Computed values

Cu2CdSnS2TeSe [P1] / GGA-PBEsol / Voigt–Reuss–Hill shear modulus: 22.40 GPa / Hill-averaged Young's modulus: 60.22 GPa / highest zone-center phonon frequency of the computed cell: 311.2 1/cm / energy of mixing ΔE_mix (reference states: Cu2CdSnS2Se2 and Cu2CdSnS2Te2, both in space group C2): 5.634 meV atom⁻¹ / Poisson's ratio (Hill): 0.344 / polycrystalline P-wave velocity: 4.117 km/s
Cs3Na3H4F2 [Amm2] / DFT-LDA / electron effective mass: 1.02 mₑ